Calculated properties

When Cs2SiH6 (Fm-3m) is calculated with M08-SO, the calculated band gap is 5.08 eV.
When La2CdPtO6 (R-3) (-2.4% uniaxial strain along [1-100]) is calculated with r²SCAN, the calculated band gap is 2.04 eV.
When Ga₂PdSc₂ (Amm2, #38) is calculated with AM05, the calculated band gap is 0.00 eV.
We ran DD-r²SCANH on silicon (C2/m, #12) (+2.4% biaxial strain in the (010) plane) and found that its calculated band gap is 1.14 eV. When unstrained Si (phase not stated) is measured, the band gap is 1.12 eV (indirect, intrinsic).
We ran PBEsol+DMFT on L12 Pd₃V (+3% uniaxial strain along [001]) and found that its calculated band gap is 0.00 eV.
We ran RS-DDH on NbLi₃S₂Se₂ (Cmm2, #35) and found that its calculated band gap is 4.40 eV.
When Pt₅Cr (P4/mmm, #123) is calculated with r²SCAN+SOC, the calculated band gap is 0.00 eV.
We ran HSE on CsPo (Pbam, #55) and found that its calculated band gap is 1.37 eV.
We ran SG4 on Se (Pnnm) and found that its calculated band gap is 0.88 eV. Measurements on Se (hexagonal tellurium structure) find a band gap of 1.8 eV (298 K).
When Hf₂VSe₆ (P3̄1m, #162) is calculated with BEEF-vdW, the calculated band gap is 0.00 eV.
When C₉H₄Cl₃IO (P1̄, #2) (at 6 GPa) is calculated with MN15, the calculated band gap is 5.66 eV.
We ran RS-DDH on C6H8N2O2 (P21/c) and found that its calculated band gap is 4.44 eV.
When Ni₄Co₄N (I4/mmm, #139) (+3.6% uniaxial strain along [001]) is calculated with HSE, the calculated band gap is 0.00 eV.
When PbZnKCs (Ama2, #40) is calculated with B1WC, the calculated band gap is 0.95 eV.
When tetragonal yttrium dicarbide (I4/mmm, #139) (-1% uniaxial strain along [110]) is calculated with HSE, the calculated band gap is 0.00 eV. As measured, unstrained YC2 (CaC2 type (C11a), body-centred tetragonal, I4/mmm) has a band gap of 0 eV (a metal, no gap).
When hcp argon (P6₃/mmc, #194) is calculated with HSE06+D3, the calculated band gap is 10.20 eV. In experiments on Ar (solid), the band gap is 14.2 eV (direct).